Ag migration in bulk Ru
functional: RPBE
remark: the same calculation in r2SCAN missed its lab check
Arrhenius activation energy for diffusion, including any point-defect formation term: 4.45 eV

Ag diffusion along the Σ5 (210)[001] symmetric tilt grain boundary in fcc Rh
functional: RPBE
remark: the same calculation in r2SCAN missed its lab check
Q = E_f + E_m along [001] (E_f = 0 if no defect must form): 2.35 eV
Q = E_f + E_m along [12̄0] (E_f = 0 if no defect must form): 2.54 eV
activation energy in the easiest direction minus the bulk value: -0.85 eV
E_a,gb(min) − E_a,bulk + ΔE_seg: -1.63 eV

Ta self-diffusion along the Σ5 (210)[001] symmetric tilt grain boundary in bcc Ta
functional: DFT-PBEsol
remark: the same calculation in r2SCAN missed its lab check
Q = E_f + E_m along [001] (E_f = 0 if no defect must form): 2.42 eV
Q = E_f + E_m along [12̄0] (E_f = 0 if no defect must form): 1.75 eV
activation energy in the easiest direction minus the bulk value: -2.09 eV

Mn migration in bulk Cu
functional: rev-vdW-DF2
remark: the same calculation in r2SCAN missed its lab check
Arrhenius activation energy for diffusion, including any point-defect formation term: 1.80 eV

diffusion of Cl along the Σ11 (113)[11̄0] symmetric tilt GB in fcc Ir
functional: DFT-PBEsol
remark: the same calculation in r2SCAN missed its lab check
Q = E_f + E_m along [11̄0] (E_f = 0 if no defect must form): 2.62 eV
Q = E_f + E_m along [332̄] (E_f = 0 if no defect must form): 3.64 eV
activation energy in the easiest direction minus the bulk value: -0.85 eV
E_a,gb(min) − E_a,bulk + ΔE_seg: -1.98 eV

B diffusion along the coherent interface of W(001) with TiN(001), 1:1 heterointerface supercell, azimuthal angle 0°, misfit strain of 5.9% and 5.9% accommodated in TiN
functional: RPBE
remark: the same calculation in r2SCAN missed its lab check; an idealized interface
Q = E_f + E_m along [010] (E_f = 0 if no defect must form): 2.19 eV
Q = E_f + E_m along [1̄00] (E_f = 0 if no defect must form): 2.19 eV
activation energy in the easiest direction minus the bulk value: 0.62 eV
E_a,gb(min) − E_a,bulk + ΔE_seg: -0.80 eV

intergranular diffusion of rhenium along the Σ3(111)[11̄0] symmetrical tilt boundary of bcc molybdenum
functional: RPBE
remark: the same calculation in r2SCAN missed its lab check
Q = E_f + E_m along [11̄0] (E_f = 0 if no defect must form): 2.23 eV
Q = E_f + E_m along [112̄] (E_f = 0 if no defect must form): 2.33 eV
activation energy in the easiest direction minus the bulk value: -1.82 eV
E_a,gb(min) − E_a,bulk + ΔE_seg: -2.28 eV

interfacial diffusion of In at the Ru(0001)/TiN(111) coincidence interface with Ti-terminated TiN, 16:13 heterointerface supercell, azimuthal angle 13.9°, misfit strain of 0.3% and 0.3% accommodated in TiN
functional: RPBE
remark: the same calculation in r2SCAN missed its lab check; an idealized interface
Q = E_f + E_m along [21̄1̄0] (E_f = 0 if no defect must form): 3.54 eV
Q = E_f + E_m along [011̄0] (E_f = 0 if no defect must form): 3.54 eV
activation energy in the easiest direction minus the bulk value: -0.89 eV
E_a,gb(min) − E_a,bulk + ΔE_seg: -1.61 eV